| Crystal | Symmetry | Case | Method | Remark | Result |
|---|---|---|---|---|---|
| HfO2 | Pca21, orthorhombic | yttrium substitutional on hafnium next to a strontium substitutional on hafnium (YHf–SrHf), charge 0, spin 1/2, about C1 symmetry, nucleus: Hf with 7 O at 2.06 to 2.27 Å, 2.1 Å from the atom with the most spin | PBEsol on HSE06 geometries | a lower, rearranged state exists; the electron may be partly the host's own | Voronoi atomic spin population ρ -0.010 electrons |
| Ag3Sn | Pmmn, orthorhombic | D0a, b < c < a, (001)[010] shear, other stress components relaxed | r2SCAN meta-GGA | not checked against measurements | engineering shear strain γ at the ideal shear strength 12.2 % |
| TS of the ligand exchange BCl(CH2CH3)2(g) + Zn(C2H5)2(g) → B(CH2CH3)3(g) + Zn(C2H5)Cl(g) | - | on the singlet surface | ωB97X-D3(BJ) | - | forming Zn–Cl bond length 2.52 Å; Mayer bond index for the forming Zn-Cl bond 0.30 |
| beta-Ga2O3 | - | zinc substitutional on gallium next to a nitrogen substitutional on oxygen (ZnGa–NO), charge +2, spin 1, on the Ga site with 4 O at a mean 1.84 Å and the O site with 3 Ga at a mean 1.91 Å, about C1 symmetry, nucleus: Ga with 5 O at 1.89 to 2.04 Å, 2.44 Å from the atom with the most spin | HSE06 hybrid DFT | the ground state is unsure | ⁶⁹Ga nuclear quadrupole coupling eQV_zz/h 24.1 MHz; asymmetry of the EFG tensor 0.25; Voronoi atomic spin population ρ 0.018 electrons; local s-channel spin population (PAW-sphere projection) -0.001 electrons; p-projected spin magnetization within the atom's PAW sphere 0.004 electrons; d contribution to the site's PAW-sphere spin magnetisation 0.008 electrons |
| a free-standing (001) film of 6 cation layers cut from monoclinic (P21/c) ZrO2 | - | 2×1 cell, bare, doped with 2 Ga for Zr and 1 O vacancy per 54 Å² cell, dopants in the second cation layer | r²SCAN+rVV10 | not checked against measurements; the doped film is only metastable | ΔE_sol per Ga, β-Ga2O3 → m-ZrO2 0.691 eV per Ga; vacuum-level offset of the doped film minus that of the undoped film (dopant-side face relative to the opposite face) 0.34 eV |
| B on Si's site with added H near the SiO2/Si(001) interface, model 3 | - | in the silicon, 7.7 Å away from interface 1 | HISS | one site in one model; one charge is only metastable; the same calculation in HSE06 missed its lab check | Fermi energy relative to the Si VBM at which charge states 0 and -1 are equally stable 1.59 eV |
| the reaction CH3O* → CH3* + O* on Mo/Si-terminated tetragonal MoSi2(110) | - | - | r²SCAN+rVV10//rev-vdW-DF2 | the same calculation in rev-vdW-DF2 missed its lab check | activation barrier relative to the adsorbed reactant 1.29 eV |
| In2O3 with an amorphous structure | - | O atom (bonded to 3 In; 3.19 Å from the defect) at an O vacancy with one H 2.8 Å away (charge -1; as H on metal; the missing O was bonded to 4 In; the metals nearest to the vacant site are In at 1.8 Å, In at 2.1 Å, In at 2.1 Å, In at 2.6 Å and In at 3.7 Å) | HSE06 on r²SCAN geometries | such values missed their lab check; a learned potential made the glass; it may ionize in a larger cell; metals trap two of the electrons, and in HSE06 such forms are almost never as stable as charge +1 | ¹⁷O C_Q 5.75 MHz |
| InP | F-43m, cubic | P vacancy at the In-core 30° Shockley partial, Burgers vector 1/6⟨112⟩, line along ⟨110⟩, glide plane (111), core structure: glide set, with its core atoms paired along the line, one defect per 16.7 Å of line | HSE06 on r²SCAN geometries | the same calculation in r2SCAN missed its lab check in Si; the core shifts or is rebuilt, so it depends on the defects' spacing; includes the potential of a charged line, which depends on the cell | segregation energy to the dislocation for charge state +1, sign chosen so that positive means attraction 1.03 eV; segregation energy to the dislocation for charge state -1, sign chosen so that positive means attraction 1.04 eV |
| ordered Hf0.5Zr0.5O2 | Pc, monoclinic | yttrium substitutional on hafnium next to a carbon substitutional on oxygen (YHf–CO), polar orthorhombic phase, Hf and Zr in alternate (001) planes, charge +1, at a 3-fold site of O, C1 symmetry, atom: the defect's C, with 2 O and 2 Zr as neighbours | r2SCAN meta-GGA | - | single-atom spring constant k_max along the stiffest direction with all other atoms clamped 33.4 eV/Å²; middle eigenvalue of the on-site force-constant matrix with all other atoms held fixed 14.5 eV/Å²; smallest eigenvalue of the on-site force-constant matrix with all other atoms held fixed 12.5 eV/Å² |
| hexagonal (wurtzite) ZnO(0001), hydroxylated with 5.6 bridging OH per nm² | - | reaction O-H* + SiCl4 → O-SiCl3* + HCl (first ligand exchange), lateral cell size 1.08 nm² | r²SCAN+rVV10 | the polar slab has an unscreened field | E_HOMO (slab, vs. vacuum, before reaction) -4.21 eV; pre-reaction slab LUMO (vs. vacuum) -2.68 eV |
| OsAl | Pm-3m, cubic | rhenium diffusion by exchange with a vacancy, on the Al sublattice, in a pair with one Al vacancy | optB86b-vdW on r²SCAN geometries | not checked against measurements; in the lowest pair an atom of Os has filled the Al vacancy and left its own site empty | binding energy of the solute–vacancy pair (positive values mean binding) 0.42 eV |
| aqueous-phase reaction between NH2OH and Ge(OH)3(SiH3) forming Ge(OH)3(ONH2) and SiH4 | - | 1 M in pure H2O, no dissociation, no explicit solvent waters | DLPNO-CCSD(T)/CBS//B3LYP-D4 plus ωB97M-V/SMD solvation | checked against only a few measurements | reaction free energy at 25 °C -15.4 kJ mol⁻¹ |
| amorphous H12Si108 (a-Si:H, 10 at.% H) | - | reaction Si-H + H2S → Si-SH + H2 of one molecule with one Si-H bond, at one 1.49 Å bond picked as typical, with the attacked Si bonded to 1 H and 3 Si, and the leaving H to 1 Si, before the molecule comes | r²SCAN+rVV10 | a learned potential made the glass | net charge on the attacked Si by Bader partitioning 0.79 e; Bader charge of the leaving hydrogen -0.62 e |
| elementary step N2O* → N2* + O* on CO-covered Rh(111) with 9.9 preadsorbed CO per nm² | - | lateral cell area: 1.01 nm² | harmonic transition-state theory on rev-vdW-DF2 | this method missed its lab check on clean surfaces' barriers; the saddle is mainly another motion than the bond's breaking | log10 of the forward rate coefficient in s⁻¹ at 200 °C 2.8; log10 of the forward rate coefficient in s⁻¹ at 300 °C 4.4; log10 of the forward rate coefficient in s⁻¹ at 400 °C 5.6; log₁₀(k_−1/s⁻¹), reverse step, per site with θ = 1 for each reacting adsorbate, T = 300 °C -10.5; log10 γ (reaction probability per gas-phase collision with the surface, no blocking by the layer, 300 °C) -6.8 |
| Ru2Al3 | I4/mmm | Ga migration by the vacancy mechanism, on Al's site, paired with a vacancy of Al | r2SCAN meta-GGA | not checked against measurements; an upper bound; activation energies built on it missed their lab check | migration energy in the (001) plane 0.97 eV; upper-bound activation energy for migration in three dimensions 3.51 eV; maximum saddle-point energy of the dopant-moving jumps, with the lowest dopant–vacancy pair as zero 0.70 eV |
| Ti_Mo in free-standing monolayer Janus 2H-MoSSe | - | - | r²SCAN+rVV10 + spin-orbit coupling | such values missed their lab check | (2-/-) thermodynamic transition level above the valence band edge 1.56 eV; (2-/-) thermodynamic transition level below the conduction band edge 0.04 eV; CTL (-1/-2) w.r.t. vacuum -4.25 eV |
| 4H-SiC | - | beryllium substitutional on silicon next to a boron substitutional on silicon (BeSi–BSi), 4H polytype, charge -1, C1 symmetry, local vibrational mode: the 3rd highest of 3, mostly of atoms other than the defect's B and Be, in a phonon gap | r2SCAN meta-GGA | its lab check passed, but had no case like this | Δν_harm (¹²C→¹³C, one C at 1.80 Å from defect Be) -10.6 cm-1 |
| bare Ni(100) | - | etch step XeF2(g) → F (on 2 Ni) + XeF (on 2 Ni) (XeF2 breaking its Xe-F bond), 0.96 nm² cell | RPBE//r²SCAN+rVV10 | not checked against measurements | reaction energy referenced to the separated reactants -1.73 eV |
| Br-terminated Ge(100)-(2×1), one Br per dimer atom | - | etch step (*Ge)2(*GeBr)GeBr + Cl(g) → (*Ge)2GeBrCl + *GeBr• (Cl• breaking the Ge-Ge dimer bond), A = 1.28 nm² per surface cell | HSE06-D3(BJ)//r²SCAN+rVV10 with a ωB97M-V cluster correction | not checked against measurements; without the halogen atom's spin-orbit coupling | adsorption energy before reaction (negative if bound) -0.25 eV; reaction energy referenced to the separated reactants -1.34 eV |
| amorphous oxide with a metal composition of In:Ga:Zn = 1:1:2 | - | O atom (bonded to 2 Ga and 1 Zn; 3.58 Å from the defect) at interstitial H (charge -1; as H on metal; nearest metals Ga at 1.7 Å, In at 1.9 Å, Zn at 2.8 Å, Zn at 2.9 Å and Zn at 3.2 Å) | LAK on r²SCAN geometries | such values missed their lab check; a learned potential made the glass; usually not the lowest form at this charge | ¹⁷O C_Q 5.24 MHz |
| amorphous oxide with a metal composition of In:Ga:Zn = 5:1:6 | - | Ga atom (bonded to 5 O; to 4 O without the defect; 3.48 Å from the defect) at an O vacancy (charge 0; the missing O was bonded to 4 Zn; nearest metals Zn at 1.6 Å, Zn at 1.6 Å, Zn at 1.7 Å, Zn at 2.1 Å and Ga at 3.5 Å) | r2SCAN meta-GGA | not checked against measurements; a learned potential made the glass; with the core hole its sign may differ | initial-state Ga 1s core-level binding energy shift relative to the Ga average in the defect-free film -0.41 eV; Ga 1s binding energy shift without final-state effects, relative to the same atom in the absence of the defect -0.23 eV |
| unterminated amorphous InGaZnO4 | - | reaction Si2Cl6 → SiCl3* + SiCl3* (dissociative adsorption; SiCl3 = trichlorosilyl), lateral cell size 1.16 nm² | HSE06-D3(BJ)//r²SCAN+rVV10 | r2SCAN+rVV10 missed its lab check on barriers; a barrierless path may exist; one patch of a glass that a learned potential made | intrinsic activation energy (adsorbed state to transition state) 0.09 eV; relative energy of the TS (separated reactants = 0) -1.11 eV; reverse barrier 1.84 eV; largest energy rise from any state to any later state along the reaction coordinate 0.09 eV |
| alpha-Al2O3 | R-3c, rhombohedral | zirconium substitutional on aluminum (ZrAl), spin state with total moment 0 μB for defect charge +1 and 1 μB for defect charge 0 | HSE06 hybrid DFT | such energies were too low in their lab check | vertical optical emission energy, conduction band to defect, charge +1 before capture 0.80 eV; vertical photoionisation energy for electron release from charge state 0 3.14 eV; vertical photoluminescence energy for hole capture at charge 0 4.97 eV; vertical excitation energy from the VBM to the defect level, initial charge state +1 7.32 eV |
| interstitial hydrogen in amorphous indium magnesium oxide (In:Mg = 5:1) | - | - | HSE06 hybrid DFT | a learned potential made the glass; not checked against measurements; leaves out levels buried in the valence band; some of its traps are shallow in r2SCAN, and may ionise in a larger cell | site-to-site standard deviation of the filled KS defect state, q = -1, hydroxyl plus two trapped electrons 0.40 eV |
| amorphous oxide with a metal composition of In:Ga:Zn = 1:3:2 | - | O atom (bonded to 3 Ga; 2.64 Å from the defect) at interstitial H (charge +1; as a hydroxyl; nearest metals Zn at 2.3 Å, Ga at 2.3 Å, Zn at 2.8 Å, Ga at 2.9 Å and Ga at 3.0 Å) | HSE06 on r²SCAN geometries | such values missed their lab check; a learned potential made the glass; includes a lasting rearrangement of the glass | ¹⁷O C_Q 3.82 MHz |
| gaseous Mg(NHMe)(NEtMe) | - | name: (ethylmethylamido)(methylamido)magnesium | ωB97M-V//ωB97X-D3(BJ) | - | Mg 3s AO contribution to the excess-electron MO (optimized anion) 52 %; N 2p AO contribution to the excess-electron MO (optimized anion) 5 %; N 2s AO contribution to the excess-electron MO (optimized anion) 5 %; excess-electron orbital weight outside the occupied free-atom shells (relaxed anion) 35 %; r_rms of the extra electron's orbital in the relaxed anion 2.6 Å |
| clean monoclinic ZrO2(-111) surface | - | C atom (bonded to O, and to Zr of the surface) of intact adsorbed CO, adsorbed at an areal density of 0.75/nm² | r²SCAN ΔSCF on r²SCAN+rVV10 geometries | not checked against measurements; less sure, as electrons probably drifted into a level that the hole pulls down | C 1s XPS chemical shift referenced to the C atom bonded to O in the free CO molecule -2.60 eV; electronic relaxation part of the carbon 1s XPS shift, referenced to C attached to O in CO vapour -3.57 eV |
| amorphous HfO2 on amorphous InGaZn4O7 | - | O atom (bonded to 3 Zn at 1.97 to 2.06 Å and 1 In at 2.07 Å; 4.4 Å from the defect's centre; 2.8 Å into the amorphous InGaZn4O7 from the interface) at an O vacancy (charge +2; 0.6 Å into the amorphous InGaZn4O7 from the interface) in a stack | HSE06 ΔSCF | atoms' shifts narrowly missed their lab check; one small model of the interface; includes a wider rearrangement of the stack | ΔEB(O 1s) referenced to the average line position inside the a-InGaZn4O7 layer without the defect 0.33 eV |
| α-PbO2 form of TiO2 co-doped on the Ti sublattice with 2 Mg and 4 Sb per 12 formula units | - | relaxed to zero stress, lowest-energy configuration sampled, SG P1 | r²SCAN+rVV10 | not checked against measurements; the α-PbO2-type cell's phonons weren't tested | average Ti bond length 1.935 Å; effective coordination number of Ti 5.3; average Mg bond length 2.062 Å; effective coordination number of Mg 5.9; average Sb bond length 1.983 Å; effective coordination number of Sb 6 |
| added iridium atom in amorphous silicon oxycarbide with 9% C and no H | - | q = +3, EF = Eg/2 above the VBM, average of the lowest-energy sites of all cells | DD-PBE0 on r²SCAN geometries | not checked against measurements; the glass is a bond-switching model | incorporation energy relative to an isolated Ir atom 1.95 eV |
| MgO | - | hydrogen at an interstitial site next to a titanium substitutional on magnesium (H_i–Ti_Mg), charge state +1 | r2SCAN meta-GGA | - | q_Bader(O) averaged over 3 atoms 1.9 Å from the defect center -1.53 e; q_Bader(Mg) averaged over 3 atoms 2.3 Å from the defect center 1.67 e; q_Bader(O) averaged over 3 atoms 2.6 Å from the defect center -1.57 e; net atomic charge from Bader analysis for one O atom 2.8 Å from the center of the defect -1.63 e; q_Bader(Mg) averaged over 4 atoms 3.2 Å from the defect center 1.67 e |